First-principles data

With r2SCAN+D3(BJ), we obtain for a RbLuO2(11-20) slab (P63/mmc, No. 194) (d_slab = 6.8 Å) an E_surf of 1.1 J/m^2. With r2SCAN, we obtain for the (001) surface of Sr2PdO3 (Immm) (12.7 Å film) an E_surf of 0.7 J/m^2. Calculations on a Ba2NbN3(001) slab (C2/c, No. 15) (d_slab = 19.7 Å) with PBEsol yield an E_surf of 0.7 J/m^2. With PBEsol, we obtain for a Ti2Bi(100) slab (I4/mmm, No. 139) (d_slab = 4.1 Å) (remark: doubtful: the cells may differ in a second way, such as a distortion that only some of them made, so their differences needn't come from the stated change) an E_surf of 1.4 J/m^2. With PBEsol, we obtain for a Ba2Ca2SbBiS(100) slab (I4mm, No. 107) (d_slab = 13.0 Å) an E_surf of 0.7 J/m^2. With MACE-MPA-0 (machine-learned potential), we obtain for a PdAuAl4(101) slab (P4/mmm, No. 123) (d_slab = 3.4 Å) an E_surf of 0.9 J/m^2. With MS-PBEl, we obtain for a Ba3As(11-20) slab (R-3m, No. 166) (d_slab = 6.9 Å) (remark: doubtful: it includes the strain energy of another functional's geometry) an E_surf of 0.4 J/m^2. With r2SCAN, we obtain for the (10-10) surface of Ta2Co3Si (P63/mmc) (12.5 Å film) an E_surf of 3.3 J/m^2.